DFT results

[TM] HfPdPtSc (space group F-43m): N(E) within ~0.2 eV of EF = 0.812 states/eV per atom, Fermi velocity averaged over the Fermi surface = 4.908 10⁵ m/s
[DFT (r2SCAN)] Cd3Se2Te (space group P3m1) (remark: without LO-TO splitting): highest Γ-point phonon frequency = 195 cm^-1
[DFT (r2SCAN)] Si2Sr (space group Pnma) (remark: doubtful): static εr = 18.4
[MACE-MPA-0 (machine-learned potential)] CrMoV2 (space group Fm-3m): formation energy per atom = -0.07 eV per atom